## SiC (space group #186), 6H polytype, in tension along [10-10], other stresses relaxed
r2SCAN meta-GGA results
transverse strain along [-12-10] at 1% tensile strain: -0.2 %
transverse strain along [-12-10] at 2.5% tensile strain: -0.4 %
transverse strain along [-12-10] at 5% tensile strain: -0.8 %
transverse strain along [-12-10] at 7.5% tensile strain: -1.0 %
transverse strain along [-12-10] at 10% tensile strain: -1.2 %
transverse strain along [-12-10] at 12.5% tensile strain: -1.3 %

## LiF(100) surface, ligand transfer F* + ZrCl4 → Cl* + ZrFCl3, which hands Cl to a top Li atom (originally bonded to 5 F), 1.18 nm² cell
rev-vdW-DF2//r2SCAN+rVV10 results
remark: not checked against measurements
reactant adsorption energy before reaction (negative means binding): -0.76 eV
energy of reaction between the separated reactants and the separated products: 0.16 eV

## the reaction Ir(EtCp)(chd)* → Ir(cyclo[CH2CHCHCHCHCH])(EtCp)* + H* on Ir(211) precovered with 7.7 NH per nm², 1.82 nm² cell, chd: 1,3-cyclohexadiene
harmonic transition-state theory on r2SCAN+rVV10//rev-vdW-DF2 results
remark: the same calculation in rev-vdW-DF2 missed its lab check on clean surfaces' barriers; may be too fast, as any rise to the separated fragments isn't counted
log10(s_r) at 300 °C, with s_r the reactive sticking coefficient without blocking by the layer: 0.0

## fluorinated monoclinic ZrO2(001), with 7.5 bridging F per nm², etch step *ZrF2 + *O + HF(g) + HF(g) → *ZrF2-F + *O-H + HF(g) (HF splitting its H-F bond over ZrF2 and O, with a second HF as the proton's relay), 1.07 nm² cell
HSE06-D3(BJ)//r2SCAN+rVV10 results
remark: not checked against measurements
coadsorption energy E_coads of both reactant molecules (negative = bound): -1.39 eV
net energy change from isolated reactants to isolated products: -1.41 eV
reaction energy from separated reactants to adsorbed products: -1.99 eV
E_des of the gaseous product: 0.57 eV

## Si-Si bond-breaking attack of HF₂⁻(aq) on the SiH₂(SiH₃)-SiH₃ cluster model of silicon, 6 further explicit waters, etchant at 1 mol/L, associative path
r2SCAN-D4/SMD//B3LYP-D4 results
remark: this method missed its lab check
ΔG of the reactant complex vs. separated reactants (25 °C): 38.8 kJ/mol
Gibbs free energy change at 25 °C from the separated reactants to transition state 1 (Si-F bond-forming step): 79.2 kJ/mol
G_rel of the 1st intermediate (adduct, T = 25 °C, referenced to separated reactants): 71.2 kJ/mol
Gibbs free energy of the second intermediate (bond cleaved, new group on the central atom) relative to the separated reactants at 25 °C: 115.3 kJ/mol
free energy of the third intermediate, with the bond cleaved and a new group attached to the centre, with respect to the isolated reactants at 25 °C: 105.6 kJ/mol
ΔG of the product complex vs. separated reactants (25 °C): -36.9 kJ/mol

## aqueous-phase Si-N cleavage by HF + HCl in Si(NHSiH₃)(NH₂)₂-NHSiH₃ (SiN cluster model), 3 further explicit waters, etchant at 1 mol/L, its parts already together, associative path
r2SCAN-D4/SMD//B3LYP-D4 results
remark: this method missed its lab check; probably overstates the barrier, as another protonated group would leave first; ωB97M-V's Si-N barriers are far below those from measured etch rates
Gibbs free energy barrier at 25 °C (largest rise from the reactants or any preceding minimum): 46.6 kJ/mol
log10(k_Eyring/s⁻¹) per bond at 25 °C with 1 mol/L pre-associated etchant: 4.6

## Pca2_1 Hf₀.₅Zr₀.₅O₂ (100) slab in vacuum (6 cation layers), polar axis c, Hf and Zr in alternate planes, 1×2 cell, bare, doped with 2 In for Hf and 1 O vacancy per 51 Å² cell, dopants in the middle layers
one-shot HSE06 on r2SCAN+rVV10 orbitals and geometries results
remark: not checked against measurements; the doped film is only metastable; the k-mesh can miss a band edge
IP (face with the higher vacuum level prior to doping): 8.24 eV
surface ionization energy, face with the lower undoped-film vacuum level: 8.41 eV
χ at the face whose vacuum level was higher before doping: 3.46 eV
electron affinity at the face with the lower vacuum level before doping: 3.63 eV
theoretical bandgap energy (counting any surface states): 4.8 eV

## bare rutile SnO2(110), ordered monolayer of the phosphonic acid C11H23O3P (R-PO(OH)2 → RPO3H* + H*, R = undec-10-enyl, H* on a surface anion), 2.33 molecules per nm², 1 per cell
optB88-vdW on rev-vdW-DF2 geometries results
remark: this kind of calculation missed its lab check; sensitive to the slab's thickness; such changes were mostly too negative; protons moved, so the layer isn't quite the equation's product
work function shift ΔΦ on coating (vacuum-level step, excluding band bending): -1.14 eV

## Al(C2H5)3 adsorbed on Al/Sc-terminated Al3Sc(111) precovered with 3.4 N(CH3)2 per nm², 1.16 nm² cell
optB88-vdW//rev-vdW-DF2 results
remark: the same calculation in rev-vdW-DF2 missed its lab check on clean surfaces; it binds differently on the clean surface
E_ads − E_ads(clean surface), positive if weaker: 0.70 eV

## Rh_Si defect 2.3 Å beneath the Mo/Si-terminated tetragonal MoSi₂(110) surface
RPBE on rescaled rev-vdW-DF2 geometries results
remark: the same calculation in rev-vdW-DF2 missed its lab check on pure metals
energy to replace one silicon atom with rhodium using the elemental solids as reservoirs: 1.95 eV
segregation energy relative to the equivalent site 4.5 Å below the surface (negative if this site is favored): -0.46 eV

## monoclinic Ga₂O₃, lithium substitutional on gallium paired with interstitial hydrogen, charge 0, spin 1/2, on the Ga site with 4 O at a mean 1.84 Å, about C1 symmetry
r2SCAN on HSE06 geometries results
combined contribution of all gallium atoms to the net spin magnetisation: -0.02 electrons
combined contribution of all hydrogen atoms to the net spin magnetisation: 0.00 electrons
combined contribution of all lithium atoms to the net spin magnetisation: 0.00 electrons
combined contribution of all oxygen atoms to the net spin magnetisation: 1.03 electrons

## heavily tin-doped GaN (P63mc, 6.25% of the nitrogen replaced, 2.7×10²¹ dopant atoms/cm³), periodic array of neutral dopants, at the undoped r2SCAN lattice, no spin-orbit coupling
TASK on r2SCAN geometries results
remark: not checked against measurements
total magnetization per dopant atom: 0.54 μ_B
Sn magnetic moment: 0.17 μ_B
magnetic moment on the atoms neighboring Sn: 0.09 μ_B

## monoclinic HfO2 (space group P21/c), N on O's site next to N on O's site, on the O site with 4 Hf neighbours at a mean 2.20 Å and the O site with 4 Hf neighbours at a mean 2.20 Å, net spin 1 μB at charge -1 and 0 μB at charge -2, in a metastable form at charge -2
r2SCAN meta-GGA results
remark: one charge is never the lowest (negative U); the pair isn't bound at some charges; such energies were too low in their lab check
vertical emission energy for radiative capture of an electron by the defect in charge state -1: 2.20 eV
E_abs for electron photoemission to the conduction band from q = -2 (vertical): 4.09 eV

## Al₃Nb (space group #139), calcium substitutional on aluminum, the lowest of the inequivalent sites, rich limits set by the pure elements or spontaneous vacancies, ignoring other compounds
PBEsol on r2SCAN geometries results
remark: not checked against measurements
heat of solution of bulk calcium at the Nb-rich limit: 1.77 eV
heat of solution of bulk calcium at the Al-rich limit: 2.34 eV

## a single Co adatom on Rh(111) under 1.5% of biaxial tension
GGA-PBEsol results
d_min(adatom–Rh) at the lowest-energy adsorption site: 2.32 Å
adsorption height at the most stable site, measured from the clean surface's topmost atom: 1.62 Å
Bader charge q in the most favorable site: 0.30 e
magnitude of the Hirshfeld atomic spin population N↑ − N↓ of the adatom at the minimum-energy site: 2.17 μ_B
E_hcp − E_fcc: -0.125 eV

## anatase TiO₂ (space group #141), copper substitutional on titanium, net spin 4 μB at charge +1 and 3 μB at charge 0
DD-r2SCAN results
remark: the same atoms are lower as another defect; from an extrapolated curve; such barriers missed their lab check, and real ones can be far lower
electron capture barrier E_b (classical, CCD, initial charge state q = +1): 1.12 eV
ΔE_b for e⁻ capture (Marcus), initial charge state +1: 0.76 eV

## CuAl2 (space group I4/mcm), Nb migration by the vacancy mechanism, on Al's site, paired with a vacancy of Al, rich limits set by the pure elements or spontaneous vacancies, ignoring other compounds
optB86b-vdW on r2SCAN geometries results
remark: the same calculation in r2SCAN missed its lab check; diffusion in real samples may be far faster
Q with thermal equilibrium vacancies (Cu-rich limit): 1.83 eV
Q with thermal equilibrium vacancies (Al-rich limit): 2.07 eV

## cubic Y₂O₃ (space group #206), germanium substitutional on yttrium paired with interstitial hydrogen, in its lowest form at each charge
HSE06 hybrid DFT results
remark: the pair may not be bound; its two charges lie on unlike sites or axes; not checked against measurements
charge-state transition level (2-/0) referenced to the VBM: 4.13 eV
pressure coefficient of ε(0/-2) − E_V: 11 meV/GPa
pressure coefficient of the energy separation from the (0/-2) level up to the CBM: 18 meV/GPa

## zinc-blende CdTe (space group F-43m), In on Cd's site next to P on Te's site, charge 0, C3v symmetry, local vibrational mode: the highest of 2, mainly a stretch of In-P
PBEsol at r2SCAN's lattice results
ω_harm (64-site cell, 1 k-point): 298 cm⁻¹

## gas-phase oxidative addition NbCp(CO)3 + H2O → NbHCp(OH)(CO)3
ωB97M-V//ωB97X-D3(BJ) results
remark: this method missed its lab check on transition metals' reaction enthalpies
ΔH_rxn at 298 K: -89.0 kJ/mol
ΔG_r at 1 bar and 100 °C: -32.4 kJ/mol
ΔG_r at 1 bar and 200 °C: -17.5 kJ/mol
ΔG_r at 1 bar and 300 °C: -2.8 kJ/mol
ΔG_r at 1 bar and 400 °C: 11.6 kJ/mol

## manganese on Al sites in the NiAl(110) / Ta-terminated WC-type TaN(0001) coincidence interface, one solute atom per 1.51 nm², matched at 13:20 surface cells, rotated by 16.1°, TaN strained by 1.5% and -0.6%
GGA-PBEsol results
remark: not checked against measurements; an idealized interface, with no sites tried inside the TaN
E_seg at the most stable segregation site, relative to a substitutional site in bulk NiAl (negative if bound): -0.44 eV

## initially clean Al(111) with 14.5 H atoms added per nm², recoil ejection of AlH from the surface, kick along the outward normal to the group AlH as a whole, which has 3 Al-H bonds to the surface and whose Al lies 1.58 Å below the highest atom, 0.83 nm² cell at 0 K, one trajectory after a recoil of 4.146 eV, the departing fragment being the kicked atoms with any ligands that hung on them, less any that have broken away
r2SCAN molecular dynamics results
perpendicular kinetic energy of the ejecting fragment, t = 9.99 fs: 3.38 eV
perpendicular kinetic energy of the ejecting fragment, t = 22.38 fs: 2.12 eV
perpendicular kinetic energy of the ejecting fragment, t = 36.94 fs: 1.38 eV
perpendicular kinetic energy of the ejecting fragment, t = 52.04 fs: 1.51 eV
perpendicular kinetic energy of the ejecting fragment, t = 69.55 fs: 0.84 eV
perpendicular kinetic energy of the ejecting fragment, t = 92.38 fs: 0.59 eV

## reaction Ru(C2H5)Cp(CO)2* → Ru(C2H5)Cp(CO)* + CO* on Ru(0001) precovered with 5.0 O per nm², 1.59 nm² cell
RPBE//rev-vdW-DF2 results
remark: the reactant is unbound in this method, so this means little
activation energy from the adsorbed reactant: 0.03 eV

## gaseous B(OiPr)3, name: triisopropoxyborane
binary-encounter-Bethe (BEB) theory on G0W0 levels//ωB97X-D3(BJ) results
remark: this method missed its lab check
maximum of the total ionization cross section σ_ion(E) for electron collisions: 32.9 Å²

## amorphous InGaZnO₄ with 6.9 OH/nm², band of the Zn-O stretch of O bonded to two Ga and two Zn (mixed with the Zn-C stretch of CH2 bonded to C and Zn; one mode per cell) at the reacting site after the step O-H* + ZnEt2 → O-ZnEt* + C2H6, 1.2 nm² cell
r2SCAN+rVV10 results
remark: such values missed their lab check in r2SCAN+rVV10; one small patch, and a learned potential made the glass; noisy force constants; the product may have lower forms
harmonic frequency: 583 cm⁻¹
ω_harm (D in place of H): 576 cm⁻¹

## a-InGaZnO (In:Ga:Zn = 1:4:1), Ga atom (bonded to 4 O; 3.73 Å from the defect) at an O vacancy (charge +2; the missing O was bonded to 1 In, 2 Ga and 1 Zn; nearest metals Ga at 1.9 Å, Zn at 2.2 Å, In at 2.3 Å, Ga at 2.4 Å and Ga at 3.5 Å)
HSE06 on r2SCAN geometries results
remark: such values missed their lab check; a learned potential made the glass; includes a lasting rearrangement of the glass
⁷¹Ga quadrupolar coupling constant C_Q: -19.8 MHz

## alpha-Al₂O₃ (space group #167), carbon substitutional on oxygen paired with interstitial copper, charge +1, spin 1, about C1 symmetry, nucleus: C with 1 Cu at 1.89 Å and 4 Al at 1.97 to 2.11 Å, part of the defect and with the most spin
r2SCAN on HSE06 geometries results
spin density integrated over the atom's Voronoi cell: 0.929 electrons

## otherwise H-covered diamond(001)-2×1, reaction SiH2(g) → SiH2* (addition to dangling bonds; the Si atom bridges the two sites) at the two atoms of one dimer (bare C and bare C), 1.01 nm² cell
ωB97M-V//r2SCAN+rVV10 with a CCSD(T) cluster correction results
remark: not checked against measurements; a structure isn't fully relaxed
E(product) − E(separated reactants): -3.92 eV

## amorphous ternary oxide containing indium and gallium in a mole ratio of 3 to 1, O atom (bonded to 3 In; 2.64 Å from the defect) at interstitial H (charge +1; as a hydroxyl; nearest metals Ga at 2.5 Å, In at 2.6 Å, In at 2.9 Å, In at 3.0 Å and In at 3.1 Å)
r2SCAN meta-GGA results
remark: such values missed their lab check; a learned potential made the glass
nuclear quadrupole coupling constant C_Q of ¹⁷O: 6.44 MHz
quadrupole asymmetry parameter η: 0.36

## Si₃H₈* + F* ⟶ SiH₃SiH₂SiH₂* + HF* over the Si-terminated tetragonal-phase WSi₂(112) slab precovered with 14.5 F atoms per nm², 1.24 nm² cell
r2SCAN+rVV10//rev-vdW-DF2 results
remark: not checked against measurements; the surface itself rearranges; the layer rearranges into a lower form than its reference; the layer rearranges into a higher form than its reference, and a lower one may exist; the layer has a lower arrangement that the search missed; may include a further rebuilding of the surface
surface reaction energy ΔE, each adsorbate in its own cell: 0.17 eV

## wurtzite-phase AlN(0001) layer between two vanadium (111) contacts held at the same potential, 8 cation planes thick, bcc V strained to fit the film, abrupt single-domain model
RPBE on r2SCAN+rVV10 geometries results
remark: the same calculation in HSE06 missed its lab check; an electrode reconstructed
electron barrier height for polarization directed away from the interface: 2.28 eV
n-type Schottky barrier with polarisation pointing towards the interface: 2.02 eV
φ_Bp at the interface where P points from the electrode into the film: 2.05 eV
p-type Schottky barrier with polarisation pointing towards the interface: 2.31 eV

## α-cristobalite SiO₂(101) surface with 2.4 trimethylsiloxy and 2.4 OH groups per nm², band of the rock of CH3 bonded to Si (the highest in wavenumber of 3 such; 3 modes per cell) at the reacting site after the step O-H* + SiMe3(NMe2) → O-SiMe3* + HNMe2, 1.6 nm² cell
r2SCAN+rVV10 results
remark: such values missed their lab check in r2SCAN+rVV10; one of several forms of this termination; the product may have lower forms
intensity-weighted band center in the harmonic approximation: 859 cm⁻¹
ω_harm (D in place of H): 750 cm⁻¹